[r2SCAN+rVV10] P4/mbm Hf3Si2(110) on Pm-3m KZnF3(110): shortest distance across = 2.12 Å, interface dipole = 0.151 eV